| compound | space group | system | method | remark | result | experiment |
|---|---|---|---|---|---|---|
| Bi2P2Te2S | No. 10 | - | PBE | doubtful: it includes the strain energy of another functional's geometry | energy of formation 0.16 eV per atom | - |
| MoSi2-type Au2Al | No. 139 | (001) surface, film 13.1 angstroms in thickness | PBE | doubtful: it includes the strain energy of another functional's geometry | surface energy 1.05 J/m² | - |
| TiCuAl | No. 156 | (11-20) surface, film 5.6 angstroms in thickness | LDA | - | work function 3.61 eV | - |
| InGa3Al2N6 | Cm | neutral Al vacancy (site 2 of 2), 36-atom cell | PBE+D3 | - | calculated widest gap near the Fermi level 1.184 eV; calculated gap between filled and empty levels 0.043 eV | - |
| TiMoIr3Co3 | No. 6 | - | SevenNet-l3i5 (machine-learned potential) | - | shear modulus (Hill average) 72.82 GPa; Young's modulus (Hill average) 199.1 GPa | - |
| CdZnSe2 | P3m1 | - | revPBE+D3(BJ) | - | mean electron mass 0.08 electron masses | - |
| rutile molybdenum(IV) oxide | No. 136 | (001) surface, film 4.7 angstroms in thickness | RPBE | - | work function 2.67 eV | MoO2 (P21/c): work function = 5.9 eV (photoemission spectroscopy) |
| ScVGe4 | No. 22 | (110) surface, film 4.4 angstroms in thickness | LDA | - | calculated band gap 0.00 eV | - |
| Pd3Ni | C2/c | (001) surface, 4.4 Å film | vdW-DF-cx | - | work function 5.27 eV | - |
| Au2CdHfSn2 | No. 160 | - | PBE | - | volume 23.6 Å³ per atom | - |
| Ruddlesden-Popper Sr2MnO4 | - | - | PBE | - | largest spin moment on one atom 2.326 μB | ordered moment = 2.42 μB (K2NiF4 type, for Mn, along c, neutron diffraction) |
| ordered Mg0.5Zn0.5Se | No. 186 | (10-10) surface, film 10.8 angstroms in thickness | CHGNet 0.3.0 (machine-learned potential) | - | surface energy 0.36 J/m² | - |